We ran optB88-vdW on Al$_{2}$BaS$_{4}$ [I422, No. 97] and found that its min. optical phonon freq. at Γ (imag. as negative) is 36.60 cm-1.
When Ni$_{2}$CuTa$_{4}$ [Cmmm, No. 65] is calculated with LDA, the density of states within about 0.2 eV of the Fermi energy is 0.980 states/eV per atom.
We ran PBEsol on Sc$_{3}$YO$_{8}$ [Cm, No. 8] and found that its elastic-constant Debye temperature T$_{D}$ is 636.4 K.
When RuTiZr [I4mm, No. 107] is calculated with PBEsol, the elastic-constant Debye temperature T$_{D}$ is 386.7 K.